DFT results

r2SCAN+rVV10 predicts that BaGd2Te4 [Pnma] (at 600 K) has a median free path ℓ of the phonons that carry heat of 12 nm, a median velocity of the phonons responsible for heat conduction of 1.5 km s⁻¹ and a thermal-conductivity-weighted median phonon lifetime of 7.1 ps.
r2SCAN+rVV10 predicts that demicheleite-(Br) (bismuth sulfobromide) [#62] (at 300 K) has a median free path ℓ of the phonons that carry heat of 9.9 nm, a median velocity of the phonons responsible for heat conduction of 1.4 km s⁻¹ and a thermal-conductivity-weighted median phonon lifetime of 7.9 ps.